r2SCAN+rVV10 gives Ta35AgTe5Se5 (P4) a shear modulus G of 25 GPa and a Young's modulus (Y) of 70 GPa. r2SCAN+rVV10 predicts that Cu4Sn3Sb (P63/mmc) has an incompressibility of 94 GPa. r2SCAN+rVV10 gives α-arsenic(III) telluride a ΔE_f of -0.01 eV per atom. In experiments on it, the formation enthalpy is -9 kcal/mol (298 K). r2SCAN meta-GGA gives the (101) surface of Pt2SnSb (Pmmn, No. 59) a work function φ of 4.65 eV. r2SCAN meta-GGA gives the (001) surface of K2Ta5N8 (P2/m) a work function φ of 2.74 eV. GGA-PBEsol gives Ta3Re (Immm, No. 71) an incompressibility of 250 GPa. an optimally tuned hybrid with spin-orbit coupling gives PbCu2SiS4 (P3121, No. 152) a calculated bandgap of 1.75 eV. When PbCu2SiS4 (α, trigonal) is measured, the band gap is 1.69 eV. r2SCAN meta-GGA gives HgAl4 (Pmmn) a ΔE_f of 0.05 eV per atom.